K2AgVCl6 (P-3m1) | HSE06 | maximum local spin moment: 1.908 μB